{"compound": "B1 indium mononitride", "system": "at the lattice parameters of ScN", "method": "optB86b-vdW", "bulk modulus B0 [GPa]": 292, "lab value": "InN (rock-salt, Fm-3m): bulk modulus 163 GPa (high-pressure phase, zero-pressure value, energy-dispersive XRD)"}
{"compound": "SnCe₃O₈", "space_group": "C2/m, #12", "method": "DFT-PBEsol", "bulk modulus B0 [GPa]": 189}
{"compound": "Al₅PtW₂", "space_group": "P4/mmm, #123", "method": "PET-OMat-S (machine-learned potential)", "bulk modulus B0 [GPa]": 155}
{"compound": "ScBiSeTe₂", "space_group": "R3m, #160", "method": "PBE+D3(BJ)", "bulk modulus B0 [GPa]": 41}
{"compound": "ordered Sn₀.₁₂₅Si₀.₈₇₅", "space_group": "P4̄3m, #215", "system": "at the lattice parameters of Si₇Ge", "method": "DFT (LDA)", "bulk modulus B0 [GPa]": 111}
{"compound": "hexagonal gallium monophosphide", "method": "PET-MAD-S 1.6+D3(BJ) (machine-learned potential)", "bulk modulus B0 [GPa]": 82, "lab value": "GaP (zincblende, F-43m): bulk modulus 88.7 GPa"}
{"compound": "wurtzite cadmium(II) telluride", "method": "Stillinger-Weber (force field)", "bulk modulus B0 [GPa]": 43, "lab value": "CdTe (4-coordinated): bulk modulus 42 GPa"}
{"compound": "Co₃Pd", "space_group": "Cmmm, #65", "method": "MACE-MPA-0 (machine-learned potential)", "bulk modulus B0 [GPa]": 185}
{"compound": "NbTi₂ZrSi₈", "space_group": "Amm2, #38", "method": "PET-OMAD-S (machine-learned potential)", "bulk modulus B0 [GPa]": 137}
{"compound": "Al₂GaScN₄", "space_group": "P2/m, #10", "method": "PET-MAD-S 1.6 (machine-learned potential)", "bulk modulus B0 [GPa]": 243}
{"compound": "YHg", "space_group": "Pm3̄m, #221", "method": "DFT (LDA)", "bulk modulus B0 [GPa]": 81}
{"compound": "PdCs₂C₂", "space_group": "P3̄m1, #164", "method": "DFT-PBE", "bulk modulus B0 [GPa]": 28}
{"compound": "MnCoNi2", "space_group": "Pmm2", "method": "PET-OMat-S (machine-learned potential)", "bulk modulus B0 [GPa]": 153}
{"compound": "CdMnO2", "space_group": "R-3m", "method": "MACE-MPA-0 (machine-learned potential)", "remark": "not the ground state", "bulk modulus B0 [GPa]": 147}
{"compound": "SbTaO4", "space_group": "Cmmm", "method": "MACE-MPA-0+D3(BJ) (machine-learned potential)", "bulk modulus B0 [GPa]": 158}
{"compound": "K4CdAs2", "space_group": "R-3m", "method": "PET-MAD-S 1.6 (machine-learned potential)", "bulk modulus B0 [GPa]": 16}